DFT results

According to r²SCAN, BaAgScTe<sub>3</sub> (Cmcm) has a lowest E<sub>f</sub> (antisite pair) of 0.96 eV.

At the r2SCAN+rVV10 level, Ca2In2S5 (P-3m1) shows a density ρ of 3.48 g/cm3, an energy relative to competing phases of 40 meV per atom and a cohesive energy of the solid of 4.28 eV/atom.

According to r²SCAN, the YAlGeO<sub>5</sub>(211) surface (Pbam) has a surface energy γ of 1.53 J m-2.

At the the study of adsorption in HSE06+D4 (starting from r2SCAN's structures) level, the YCuSb<sub>2</sub>(102) surface (P4/nmm) shows a HSE06-D4 E<sub>ad</sub> of H of -0.33 eV.

According to the study of adsorption in HSE06 (starting from r2SCAN's structures), the BaNi<sub>3</sub>As<sub>2</sub>(010) surface (C2/m) has an E<sub>ads</sub> of CO (HSE06) of -1.817 eV.

At the r2SCAN+rVV10 level, LaZnIn<sub>3</sub> (I4mm) shows a total magnetic moment per atom of 0.00 μ_B/atom.

According to r²SCAN, the Zr<sub>3</sub>SiO<sub>8</sub>(112) surface (I-42m) has a surface energy γ of 1.54 J m-2.

According to r2SCAN, against HSE06's band edges, a Si-on-Mg antisite in chalcopyrite MgSiAs<sub>2</sub> has a depth of the donor charge transition level from the CBM of 0.46 eV and a distance of the deepest charge transition level from the closer band edge of 0.71 eV.

According to r²SCAN, NdNiAl<sub>4</sub> (Cmcm) has a shear modulus G of 66 GPa and a modulus of elasticity of 160 GPa.

At the r²SCAN level, the FeAl(101) surface (P4/mmm) shows an energy of hydrogen adsorption with the regularized-restored SCAN (r²SCAN) functional of -0.57 eV, an E<sub>ads</sub> of CH<sub>3</sub> (r2SCAN) of 0.48 eV and a r2SCAN adsorption energy of H relative to that of CH<sub>3</sub> of -1.05 eV.

At the r2SCANh level, Li<sub>5</sub>YS<sub>4</sub> (P2/m) shows a calculated bandgap of 3.52 eV.

At the r²SCAN level, ZrNiAl (P-62m) shows a density ρ of 6.18 g/cm3, an energy relative to competing phases of -60 meV per atom, a cohesive energy of the solid of 5.32 eV/atom and a DOS(E<sub>F</sub>) of 0.35 per eV per atom.

According to r²SCAN, a dilute Al solute in Pt<sub>11</sub>AlGe<sub>24</sub> (P2/m) (remark: with the Al on Ge) has a dopant solution energy of -0.24 eV, an enthalpy of solution of the dopant at saturation of 0.96 eV, an impurity relaxation volume Ω<sub>rel</sub> of 0.8 Å^3 and a solute-vacancy binding energy of 0.35 eV.

According to r2SCAN+D4, Hf<sub>2</sub>AsTe<sub>2</sub> (R-3m) has an interlayer sliding barrier of 1.76 meV/Å^2 and a barrier height for layer gliding (at the higher-barrier gap where there are two) of 1.76 meV/Å^2.

At the r2SCAN+rVV10 level, ordered CdTe<sub>0.875</sub>S<sub>0.125</sub> (F-43m) shows a density ρ of 5.69 g/cm3, an energy relative to competing phases of 18 meV per atom and a cohesive energy of the solid of 2.48 eV/atom.

According to GGA-PBEsol, Sc<sub>3</sub>MgAl (Cmcm) has a Wulff-averaged surface energy of 1.351 J m-2, an area fraction of the dominant facet family in the Wulff shape of 31 %, an equilibrium crystal shape (ECS) flatness of 1.01, an elongation of the equilibrium morphology of 1.03, a Wadell sphericity of the Wulff polyhedron of 0.95 and a ΔE<sub>f</sub> (5 nm particle) of 0.014 eV/atom.

Measurements on HgWO4 (C2/c) find a density of 9.212 g/cm³ (monoclinic). According to r2SCAN+rVV10, HgWO<sub>4</sub> (C2/c) has a density ρ of 9.31 g/cm3, an energy relative to competing phases of -35 meV per atom and a cohesive energy of the solid of 5.16 eV/atom.

At the HSE06+D3 level, Ba2Bi2O2Te3 (C2/m) shows a calculated E<sub>g</sub>^dir of 1.72 eV, a calculated electronic band gap E<sub>g</sub> with SOC included of 0.92 eV, a density ρ of 7.19 g/cm3 and an energy relative to competing phases of -58 meV per atom.

At the r2SCAN+rVV10 level, BiOsSb<sub>14</sub>Te<sub>24</sub> (Cm) shows a heat of formation of -0.11 eV/atom.

At the r2SCAN+rVV10 level, the BiSbTe<sub>2</sub>S(01-18) surface (R3m) shows a surface energy γ of 0.36 J m-2.

At the r2SCAN, over all directions level, CaPbTe<sub>2</sub> (P4/mmm) shows a conduction-band effective mass of 0.18 m₀.

At the r2SCAN+U level, MnTi7Si8O28 (P1) shows a largest local moment of 4.22 μ_B, a saturation magnetization of 0.00 T and a min(E<sub>non</sub>-FM) − E<sub>FM</sub> of -2 meV per magnetic atom.

According to HSE, Ba<sub>2</sub>UO<sub>5</sub> (C2/c) has a calculated E<sub>g</sub>^dir of 4.09 eV.

At the r²SCAN level, Mg2Cu3Si (P63/mmc) shows a heat of formation of -0.24 eV/atom.